1. orthorhombic Cs₃AuGe₄ (Pmmn): r²SCAN r2SCAN-BTE κ_l ∥ a at 300 K 0.36 W/(m K), b-axis lattice thermal conductivity at 300 K from the Boltzmann transport equation with r2SCAN 0.28 W/(m K), c-axis lattice thermal conductivity at 300 K from the Boltzmann transport equation with r2SCAN 0.58 W/(m K), MFP below which phonons contribute 50% of κ_lat at 300 K (r²SCAN, BTE) 12.1 nm, isotopically pure average lattice thermal conductivity at 300 K (r2SCAN, BTE) 0.41 W/(m K), four-phonon contribution to the total scattering rate of heat-carrying phonons at 300 K (BTE, r2SCAN) 17.1 %
2. (321)-oriented tetragonal Zr₅Al₃ surface (I4/mcm): r²SCAN electron work function 3.86 eV; vs observed: Zr5Al3 (phase not stated): work function 3 eV (1550 K, approximate)
3. monoclinic Fe₅Co₄Ge (C2/m): r²SCAN mass per unit volume 8.45 g/cm^3, energy relative to competing phases 13 meV atom⁻¹, E_coh per atom 4.79 eV per atom, D(E_F) 0.30 per eV per atom
4. RbPd2Se3 (P-3m1): r²SCAN mass per unit volume 5.44 g/cm^3, energy relative to competing phases 5 meV atom⁻¹, E_coh per atom 3.46 eV per atom
5. SrTeO4 (P21/c): r2SCAN+rVV10 calculated bandgap energy 3.19 eV
6. tetragonal AgCuIn₂Se₄ (I4̄): r2SCAN+rVV10 bulk modulus K 60 GPa
7. monoclinic Sr₂Pb₃O₈ (C2/m): r²SCAN ΔH_f -1.72 eV per atom
8. Li7TaO6 (R3): r²SCAN lattice thermal conductivity along the most conductive direction at 300 K (BTE, r2SCAN) 4.68 W/(m K)
9. monoclinic MnFeGe₂ (P2₁): r²SCAN mass per unit volume 7.81 g/cm^3, energy relative to competing phases 135 meV atom⁻¹, E_coh per atom 3.90 eV per atom, D(E_F) 0.46 per eV per atom
10. orthorhombic Rb₂Se₅ (P2₁2₁2₁): r2SCAN+rVV10 magnetization M 0.00 μ_B/atom
11. K2NdP5O15 (Cc): r²SCAN ΔH_f -2.61 eV per atom
12. orthorhombic As₄Se₃ (Pnma): r2SCAN+D4 ΔH_f -0.08 eV per atom
13. tetragonal ordered Sn₀.₂₅Ge₀.₅Si₀.₂₅ (P4̄m2): r2SCAN, harmonic lowest Γ-point optical phonon frequency (r2SCAN, negative if imaginary) 78 1/cm, frequency of the top phonon branch at Γ at the r2SCAN level, ignoring LO-TO splitting 379 1/cm, lowest phonon frequency at cell-doubling wave vectors from r2SCAN (negative values denote imaginary modes) 50 1/cm, largest imaginary phonon frequency (r2SCAN, given as negative, 0 if none) 0 1/cm, highest phonon frequency calculated with r2SCAN 381 1/cm, ⟨ω_ph⟩ (r2SCAN) 202 1/cm
14. (102)-oriented orthorhombic Li₄SrPt surface (Pmma): r²SCAN electron work function 2.82 eV
15. Sr2Sc2O5 (Cmce), (111) surface: r²SCAN (remark: perhaps lowered by a distortion) surface energy per unit area 0.85 J/m2
16. cubic Ca₃ZnS₄ (P4̄3m): r²SCAN shear modulus G 9 GPa, elastic modulus 26 GPa